Computed values

| formula | space group | system | theory | remark | energy of substitution [eV] |
|---|---|---|---|---|---|
| defect chalcopyrite mercury gallium selenide | I-4 | substitutional S impurity at the Se site, 1 of 20 replaced | r2SCAN | - | -0.13 |
| GeSi2C2Sn | I-4m2 | substitutional Bi impurity at the Ge site, 1 of 5 replaced | PBEsol | - | 2.20 |
| ThB2C | R-3m | substitutional P impurity at the B site, 1 of 12 replaced | r2SCAN+D3(BJ) | - | 0.89 |
| B1 silver bromide | - | substitutional Mg impurity at the Ag site, 1 of 16 replaced | PET-OMat-S (machine-learned potential) | - | -2.00 |
| ZnCuS2 | P3m1 | substitutional Ag impurity at the Cu site, 1-in-9 doping, with +2% equibiaxial strain parallel to (0001) | r2SCAN+SOC | doubtful: it includes the strain energy of another functional's geometry | 0.62 |
| GeSb2Te4 | R3m | Pb substituting for Sb (site 2 of 2), 1 in 8 | WC | doubtful: it includes the strain energy of another functional's geometry | -0.51 |
| Sn2Si3Ge5 | Cm | B substituting for Si (site 2 of 3), 1 in 9 | LDA | doubtful | 0.98 |
| Si6GeSn5 | P3m1 | substitutional Ga impurity at the Sn site (site 5 of 5), 1 of 15 replaced | PBE | doubtful | -0.02 |
| RuWSi | P31m | substitutional As impurity at the Si site (3-fold site), 1 of 9 replaced | r2SCAN+SOC | doubtful: it includes the strain energy of another functional's geometry | 1.10 |
| NiHf6Sb2 | P31m | substitutional In impurity at the Sb site, 1 of 6 replaced | PET-MAD-S 1.6 (machine-learned potential) | - | 1.22 |
| Ga2NiLi | Fm-3m | substitutional Ru impurity at the Ni site, 1 of 8 replaced | r2SCAN | - | 0.07 |
| MoTi2CN2 | P-6m2 | substitutional S impurity at the N site, 1 of 8 replaced | PBEsol | - | 1.72 |
| TlMg2Ba | Fm-3m | substitutional Zn impurity at the Tl site, 1 of 8 replaced | PBE | doubtful: it includes the strain energy of another functional's geometry | 0.59 |
| HfZrNbTe6 | - | I substituting for Te (next to 1 Hf and 2 Zr) in a sheet, 1 in 18 | PBE | doubtful: it includes the strain energy of another functional's geometry | -0.22 |
| cubic BaF2 | Fm-3m | Y substituting for Ba, 1 in 8 | PET-OMat-S (machine-learned potential) | - | 1.31 |
| Si7C | P-43m | B substituting for Si (next to 1 C), 1 in 28 | PBE | doubtful: it includes the strain energy of another functional's geometry | 0.79 |
| TaTiC2 | R-3m | substitutional N impurity at the C site, 1 of 14 replaced | SCAN | doubtful: it includes the strain energy of another functional's geometry | -1.43 |
| Al5CoMoTi | P4/mmm | substitutional Sc impurity at the Mo site, 1 of 4 replaced | PBEsol | doubtful: it includes the strain energy of another functional's geometry | -0.53 |
| MoP2 (molybdenum diphosphide) | P6_3/mmc | substitutional Ta impurity at the Mo site, 1 of 8 replaced | PET-OMat-S (machine-learned potential) | - | -0.09 |
| GeSi7 | Amm2 | substitutional As impurity at the Ge site, 1 of 4 replaced | PBEsol | doubtful | 0.24 |
| TiZrSi2 | Pmc2_1 | substitutional Al impurity at the Si site (next to 2 Si, 3 Ti and 4 Zr), 1 of 16 replaced | PBE | doubtful: it includes the strain energy of another functional's geometry | 0.84 |
| orthorhombic ruthenium diboride | - | substitutional Ag impurity at the Ru site, 1 of 16 replaced | r2SCAN | - | 4.88 |
| SiGe | I-4m2 | substitutional P impurity at the Si site (next to 2 Ge and 2 Si), 1 of 15 replaced | PBE | doubtful: it includes the strain energy of another functional's geometry | 0.43 |
| Zn2HgS2Se | P3m1 | substitutional P impurity at the Se site (next to 4 Hg), 1 of 6 replaced | r2SCAN | doubtful: it includes the strain energy of another functional's geometry | 0.81 |